1. indium at the Σ7 (21-30)[0001] symmetric tilt grain boundary in hcp ruthenium, areal solute density 1/0.61 nm⁻²: RPBE (remark: the same calculation in r2SCAN missed its lab check) segregation energy from a substitutional site in bulk Ru (negative if bound) (most stable site) -1.75 eV
2. Ru(0001)/β-Si3N4(0001) CSL heterointerface containing Zr, substituting on the most compressed Ru site, one solute atom per 1.58 nm², matched at 25:3 surface cells, rotated by 30°, Si3N4 strained by 2.6% and 2.6%: DFT-r2SCAN (remark: not checked against measurements; an idealized interface, with no sites tried inside the Si3N4) segregation energy from a substitutional site in bulk Ru (negative if bound) -0.92 eV
3. Ta at the Ru(0001)/TiN(111) coincidence interface with Ti-terminated TiN, area per solute 1.01 nm², supercell with 16:13 surface cells, rotation angle 13.9°, in-plane strains in TiN of 0.3% and 0.3%: DFT-PBEsol (remark: not checked against measurements; an idealized interface, with no sites tried inside the TiN) segregation energy from a substitutional site in bulk Ru (negative if bound) (most stable site) -0.19 eV